Calculated properties

Compound & Symmetry & System & Method & Result \\
\hline
BaSiN₂ & Cmce & - & Boltzmann equation in r2SCAN & share of the lattice thermal conductivity that is tunnelling between modes at 300 K by the Boltzmann equation in r2SCAN 3.01 %; ratio of the best direction's lattice thermal conductivity to the worst's at 300 K by the Boltzmann equation in r2SCAN 2.59; lattice thermal conductivity in its worst direction at 300 K by the Boltzmann equation in r2SCAN 3.85 W/(m K); mean width of the phonons, as a share of their frequency, in r2SCAN at 300 K 1.3 %; mean lattice thermal conductivity at 300 K by the Boltzmann equation in r2SCAN 7.64 W/(m K) \\
BaBi2O6 & P-31m & gap: HSE06, wavelength: 589, thickness: 500 & DFT-r2SCAN & calculated Kane energy of the transition across the least direct gap 0.06 eV \\